Calculated properties

[Ni(C5HF6O2)(H2O)4]⁺(aq), octahedral, triplet, ligand bound by 2 carbonyl O; ligand, in any protonation state: hexafluoroacetylacetonate; B3LYP-D4/C-PCM with 12 explicit outer waters; mean bond length from Ni to the ligand's carbonyl O 2.069 Å; mean bond length from Ni to water 2.090 Å; number of hydrogen bonds donated to the outer waters 8; number of hydrogen bonds accepted from the outer waters 5